Calculated properties

NiGeTeO6(100) surface [P42nm] by r²SCAN+U => surface energy 1.30 J m-2
Pb(001) bonded to NaTaO3(001) (orthorhombic perovskite type) by r²SCAN+rVV10 => interface spacing 2.60 Å
P4/mbm V3B2(100) on Pnma CaSc2O4(100) by r²SCAN+rVV10 with HSE06 band edges (remark: this method failed a lab check: a barrier's change between two metals on one substrate) => barrier height Φ_Bn 1.31 eV, barrier height Φ_Bp 3.88 eV
orthorhombic Rh2S3(100) covered by tetragonal CdSiAs2(101) by r²SCAN+rVV10 => ideal work of separation 0.680 J m-2, shortest film–substrate distance 2.44 Å, potential step due to the interface dipole -0.310 eV
amorphous Si0.7Y0.3O1.85/GaN gate stack by r2SCAN meta-GGA (remark: a learned potential made the glass) => gate insulator density ρ_ins 3.13 g/cm3, insulator ε_∞ 2.60
trigonal La2O3(0001) on tetragonal ZnCN2(110) by r²SCAN+rVV10 with HSE06 band edges => valence band step from ZnCN2 to La2O3 -0.0294 eV, conduction band step from ZnCN2 to La2O3 0.325 eV
monoclinic PbTi3O7(001) covered by orthorhombic AuSn4(001) by r²SCAN+rVV10 with HSE06 band edges (remark: this method failed a lab check: a barrier's change between two metals on one substrate) => barrier height Φ_Bn 0.521 eV, barrier height Φ_Bp 2.77 eV
rhombohedral Sb2Te3(0001) covered by orthorhombic MoP2(111) by r²SCAN+rVV10 => shortest film–substrate distance 2.90 Å, potential step due to the interface dipole 0.399 eV